Compound, Symmetry, Case, Functional, Remark, Result
monoclinic hafnium dioxide, -, "Ni in an interstitial position, charge -1, spin 1/2, about C1 symmetry, nucleus: Hf with 7 O at 2.04 to 2.29 Å, 4.24 Å from the atom with the most spin", HSE06 hybrid DFT, "hardly checked against measurements for such a metal; this charge is never the stable one; the orbital term is left out, and may be large; the isotropic part lacks core polarization", A_iso(¹⁷⁷Hf) 41.6 MHz; b(¹⁷⁷Hf) in A∥ = a + 2b 1.07 MHz
amorphous In-Ga-Zn oxide (In:Ga:Zn = 5:1:3), -, "O atom (bonded to 2 In and 1 Zn; 3.30 Å from the defect) at interstitial H (charge +1; as a hydroxyl; nearest metals In at 2.6 Å, Zn at 2.6 Å, In at 2.6 Å, In at 2.6 Å and In at 2.7 Å)", r2SCAN meta-GGA, "not checked against measurements; a learned potential made the glass; without the cell's charged background, about 0.2 eV higher per unit of positive charge; with the core hole its sign may differ", initial-state chemical shift of the O 1s binding energy from its mean in the defect-free film -0.60 eV; initial-state O 1s core-level binding energy shift relative to the same atom in the defect-free structure 0.14 eV
t-Hf0.5Zr0.5O2:Sc (P42/nmc) with 12.5% Sc on the cation sublattice and 3.12% charge-compensating V_O on the O sublattice, -, "Hf14Zr14Sc4O62 SQS supercell, one configuration, matched to the polar phase's (001) plane at 0% biaxial strain, own lowest-energy orientation", DFT (PBEsol), "the same calculation in r2SCAN+rVV10 missed its lab check; the tetragonal cell is distorted, and is tetragonal only on average", "⟨ε^S⟩, static relative permittivity 39.6; static κ normal to the film at fixed strain, in-plane fourfold axis 45.2; lowest principal low-frequency permittivity at constant strain, electronic plus ionic 21.0; second-largest principal static permittivity at constant strain 36.4; highest principal component of the static clamped-strain permittivity 61.4"
the gas-phase ion-pair formation e⁻ + GeH2(iPr) → GeH(iPr)⁺ + H⁻ + e⁻, -, -, ωB97M-V//ωB97X-D3(BJ), not checked against measurements, thermochemical threshold Eth(0 K) 9.50 eV
amorphous In-Zn oxide (In:Zn = 1:2), -, "O atom (bonded to 3 Zn; 3.07 Å from the defect) at interstitial H (charge -1; as a hydroxyl; nearest metals Zn at 2.5 Å, Zn at 2.5 Å, Zn at 2.7 Å, In at 2.9 Å and Zn at 3.1 Å)", LAK on r2SCAN geometries, "such values missed their lab check; a learned potential made the glass; it may ionize in a larger cell; metals trap two of the electrons, and in HSE06 such forms are almost never as stable as charge +1; includes a lasting rearrangement of the glass", electric quadrupole coupling constant C_Q of the O-17 nucleus 3.90 MHz
"water molecule taken up intact or as two OH groups by an amorphous oxide of indium, gallium and zinc in the atomic ratio 3:1:2", -, "at a site beside a void where it rests at charge 0 as two hydroxyls, with O bonded to Zn at 2.05 Å, In at 2.23 Å, In at 2.36 Å, and O bonded to In at 2.07 Å, In at 2.15 Å, Fermi level at the conduction band minimum, against water vapour", HSE06 (relaxed in HSE06), "a learned potential made the glass; not checked against measurements, and a related check on crystals missed; without dispersion; one site in one model", formation energy at charge 0 -0.58 eV
amorphous InGaZnO4, -, "O atom (neighbours Ga at 1.80 Å (which has 4 O), Zn at 1.93 Å (4 O), In at 2.09 Å (5 O)), no defects, quench no. 1, restructured to lower energy, spectral broadening 1 eV, energy calibration based on the experimental peak position of ZnO", r2SCAN with a full core hole, such values missed their lab check; a learned potential made the glass, "oxygen K-edge photoabsorption onset (defined by σ reaching 0.25 Mb) 531.89 eV; center of mass of the O K-edge XAS spectrum between 528 and 548 eV 538.69 eV; O K-edge XAS peak position (1st of 3 peaks) 535.0 eV; E_peak (O K-edge XAS, 2nd of 3 peaks) 537.8 eV; O K-edge absorption peak energy (3rd of 3 peaks) 545.3 eV"
"fluorinated β-Ga2O3(010), with 11.6 F per nm²", -, "reaction Ga* + F* + Si(CH3)3(OCH3)(g) → Ga(OCH3)* + SiF(CH3)3(g) at a top Ga atom (originally bonded to 3 F and 2 O), 1.37 nm² cell", r2SCAN+rVV10, "not checked against measurements; the surface is metastable, as it has a lower form", ΔE of ligand uptake -0.72 eV
hexagonal ruthenium metal, #194, "oxygen atoms inserted at random interstitial positions, concentration of 12.0 per 100 host sites", DFT (PBEsol), -, typical O–O NN distance 2.62 Å; typical shortest O–Ru distance for each O atom 1.92 Å; typical Ru–Ru NN distance 2.53 Å
P21/c HfO2 with 6.25% of the cations replaced by Ce, -, "Hf30Ce2O64 SQS supercell, one configuration, matched to the polar phase's (111) plane at +2% biaxial strain, own lowest-energy orientation", DFT (PBEsol), not checked against measurements, "⟨ε^S⟩, static relative permittivity 20.4; strain-clamped static relative permittivity normal to the film, long axis at about 55° and twofold axis at about 55° to the normal, which lies in the obtuse angle 21.3; ⟨ε∞⟩ 5.29; lowest principal low-frequency permittivity at constant strain, electronic plus ionic 17.2; second-largest principal static permittivity at constant strain 21.5; highest principal component of the static clamped-strain permittivity 22.6"
pristine Cu(100), -, "ordered monolayer of the thiol C12H10S (R-SH → RS* + ½ H2, R = biphenyl-4-yl), 5.26 molecules per square nanometre, with 2 in the computational cell", BEEF-vdW on rev-vdW-DF2 geometries, this kind of calculation missed its lab check; without the metal adatoms that real thiolates bind; such changes were mostly too negative, change in work function after coating (Δφ) -1.46 eV
Zn_Ir defect 3.8 Å below the Ir(100) surface, -, -, r2SCAN+rVV10 on rescaled rev-vdW-DF2 geometries, "the same calculation in rev-vdW-DF2 missed its lab check on pure metals; the real surface reconstructs, unlike this one", energy to replace one iridium atom with zinc using the elemental solids as reservoirs -0.11 eV
2H-tungsten disulphide, #194, Cl substitutional on S, DD-RSH-CAM, -, "shortest Cl–W separation, defect charge +1 2.45 Å; distance of the Cl atom from the lattice site, charge +1 0.06 Å; shortest Cl–W separation, defect charge 0 2.46 Å; distance of the Cl atom from the lattice site, charge 0 0.28 Å; shortest Cl–W separation, defect charge -1 2.48 Å; distance of the Cl atom from the lattice site, charge -1 0.53 Å"
tetragonal rutile stannic oxide, -, "O vacancy, charge +2, atom: Sn with 5 O at 1.97 to 2.05 Å, 2.3 Å from the defect", HSE06 ΔSCF on r2SCAN geometries, "such values missed their lab check, which had only other elements", Sn 3d core-level shift relative to the perfect crystal 1.21 eV
wurtzite Ga0.75Sc0.25N with 8.33% In on the cation sublattice, -, "zero pressure, single Ga32Sc12In4N48 SQS realization, lowest switching path found with all atoms free to move independently, 48 f.u.", HSE06 on r2SCAN+rVV10 geometries, not checked against measurements, ferroelectric switching energy barrier 82.9 meV per formula unit
breakdown of Al(CH2CHCH2)(C2H5) already adsorbed on Al/Rh-terminated RhAl(110) into Al(C2H5)* and CH2CHCH2*, -, -, harmonic transition-state theory on RPBE//rev-vdW-DF2, -, "common logarithm of the rate constant of the back reaction in s⁻¹ per site, at 300 °C and unit coverages 6.1"
SiO2/Si(001) (model 2), -, O atom (bonded to 2 Si at 1.63 to 1.65 Å with an angle of 157°; 4.6 Å from the defect's centre; 0.5 Å into the amorphous SiO2 from the interface) at a regular Si-Si bond with added 2 F (charge 0; 1.1 Å into the Si from the interface) in a stack, PBEsol ΔSCF on HSE06 geometries, atoms' shifts narrowly missed their lab check; one small model of the interface, O 1s binding energy shift with respect to the same atom without the defect -0.07 eV; initial-state contribution to the O 1s core-level shift relative to the same atom without the defect -0.06 eV; contribution of final-state screening to the oxygen 1s XPS shift compared with the same atom without the defect -0.01 eV
aqueous-phase scission of the silicon–oxygen bond in Si(OH)3-OSi(OH)3 (a molecular model for SiO2) by the HF2⁻ ion, -, "1 further explicit water, etchant at 1 mol/L, associative path", ωB97M-V/C-PCM//B3LYP-D4, "this method missed its lab check; the change with temperature is unreliable; with so few waters the separated reactants lie too high, so the etchant seems too reactive", log10(k_Eyring/s⁻¹) per bond at 80 °C with 1 mol/L etchant 7.1
the reaction Ta(CH3)Br4* → TaBr4* + CH3* on Al-terminated Al3Ta(110), -, -, harmonic transition-state theory on RPBE//rev-vdW-DF2, -, "base-10 logarithm of the forward reaction rate constant in s⁻¹ at 200 °C 8.6; base-10 logarithm of the forward reaction rate constant in s⁻¹ at 300 °C 9.3; base-10 logarithm of the forward reaction rate constant in s⁻¹ at 400 °C 9.7; common logarithm of the rate constant of the back reaction in s⁻¹ per site, at 300 °C and unit coverages -0.5"
3C-carborundum, #216, "Ba substitutional on Si, defect conc. 1E20/cm3, q = +2, 4 unpaired e⁻, excl. free-carrier scattering", r2SCAN + T-matrix and Boltzmann transport, this method missed its lab check on dopants that give free carriers; the defect's scattering is probably a little low; leaves out scattering by the defect's spin or reorientation, mean phonon scattering rate at 2 THz due solely to defect-induced IFC changes 0.73 ns⁻¹; mean phonon scattering rate at 3 THz due solely to defect-induced IFC changes 4.7 ns⁻¹; mean phonon scattering rate at 4 THz due solely to defect-induced IFC changes 24 ns⁻¹; mean phonon scattering rate at 6 THz due solely to defect-induced IFC changes 350 ns⁻¹; mean phonon scattering rate at 8 THz due solely to defect-induced IFC changes 150 ns⁻¹; mean phonon scattering rate at 12 THz due solely to defect-induced IFC changes 81 ns⁻¹
t-ZrO2:Ba (P42/nmc) with 3.12% Ba on the cation sublattice and 1.56% charge-compensating V_O on the O sublattice, -, "fully relaxed Zr31BaO63 supercell, one special quasi-random structure", HSE06 on r2SCAN+rVV10 geometries, not checked against measurements, calculated VBM–CBM gap (counting any defect levels) 5.53 eV
two-Si-backed N dangling-bond trap near Si3N4 on polar-face GaN, -, "amorphous Si3N4 on GaN(0001) (Ga face), interface no. 1, 3.3 Å from the interface into the Si3N4", r2SCAN meta-GGA, one site in one model; shallow levels aren't counted; the defect moves or rebonds away from this site, charge state with minimum formation energy at the GaN VBM 0.00 e; stable defect charge state at EF = EC of GaN -1 e
gas-phase dissociation SnMe3(GeH3)⁺ → SnMe2(GeH3)⁺ + CH3, -, -, ωB97M-V//ωB97X-D3(BJ), not checked against measurements, reaction energy for dissociation at 0 K 1.08 eV
gaseous AlMe3(OMe2), -, name: (dimethyl ether)trimethylaluminium, binary-encounter-Bethe (BEB) theory on Hartree-Fock orbitals with an ωB97M-V threshold, not checked against measurements, peak electron-impact total ionization cross section (TICS) 19.7 Å²; electron energy at the peak of the ionisation cross section 72 eV
gas-phase reaction MoO2(NEtMe)2 → MoO2(NEtMe) + NEtMe, -, -, ωB97M-V//PBE0-D3(BJ), not checked against measurements, bond dissociation enthalpy at 298 K 313.3 kJ/mol; ΔG_rxn at 298 K and 1 bar 253 kJ/mol; ΔG_rxn at 500 K and 1 bar 211 kJ/mol; ΔG_rxn at 700 K and 1 bar 170 kJ/mol
gaseous SiH2(OMe)2⁺, -, "doublet, cation of: dimethoxysilane", ωB97X-D3(BJ), -, zero-point vibrational energy 2.709 eV
beta-trisilicon tetranitride, #176, "N vacancy adjacent to a Mg substitutional on Si, charge -1, on the N site with 3 Si at 1.73 Å, atom: Si with 3 N at 1.74 to 1.77 Å, 1.6 Å from the defect", r2SCAN meta-GGA, the vacancy's electrons may be shared out unevenly, net Bader charge on Si in the ground state 2.23 e; Si Bader charge variation ΔQ with respect to the perfect lattice -0.85 e
fluorite calcium difluoride, -, Ti substitutional on Ca, r2SCAN with HSE06 band edges, a charge may not be stable; this method missed its lab check, lowest stable defect charge state -2 e
periodic bulk crystal of AlF3, R-3c, etch reaction AlF3(s) + pyridine(g) → AlF3(py)(g) (py = pyridine), HSE06-D3(BJ)//r2SCAN+rVV10, only r2SCAN+rVV10 has a lab check's verdict, overall ΔE per removed atom 1.20 eV
"Al+Ta co-substituted ZrO2 with the tetragonal P42/nmc structure (cation-site fractions: 6.25% Al, 6.25% Ta)", -, "Zr28Al2Ta2O64 SQS supercell, one configuration, matched to the polar phase's (001) plane at 0% biaxial strain, own lowest-energy orientation", r2SCAN meta-GGA, "not checked against measurements; the tetragonal cell is distorted, and is tetragonal only on average", "pseudocubic lattice parameter, shortest axis 5.030 Å; intermediate edge length of the pseudocubic cell 5.081 Å; longest pseudocubic lattice parameter 5.295 Å"
pristine Mo(110), -, "C atom (in C10H9ClHf; bonded to 2 C and Hf, and to 2 Mo of the surface) of reacted HfCp2Cl2 (split into C10H9ClHf (on Mo), H (on Mo) and Cl (on Mo)), θ = 0.89 nm⁻²", RPBE ΔSCF on r2SCAN+rVV10 geometries, "its lab check passed, but had no case like this; other products may be lower", Fermi-referenced C 1s XPS binding energy calibrated to a single measured peak 284.20 eV
the reaction Ti(CH3CH(CH3)O)3(NH3)* → Ti(CH3CH(CH3)O)3(NH2)* + H* on N/Ti-terminated TiN(100), -, -, r2SCAN+rVV10//rev-vdW-DF2, the same calculation in rev-vdW-DF2 missed its lab check, activation energy (Ea) relative to the adsorbed reactant state 0.57 eV